With r²SCAN+rVV10, we obtain for the reaction O-H* + SiH3(NMe2) → O-SiH3* + HNMe2 (first ligand exchange) on α-cristobalite SiO₂(101) with a single-silanol surface concentration of 4.9 × 10¹⁴ cm⁻² (slab area 1.63 nm² per cell) (remark: charges from the smooth valence density) a Bader atomic charge on the reacting O centre at the saddle point of -1.56 e, a Bader atomic charge on the reacting H centre at the saddle point of 0.55 e, a Bader atomic charge on the reacting Si centre at the saddle point of 2.69 e and a Bader atomic charge on the reacting N centre at the saddle point of -1.46 e.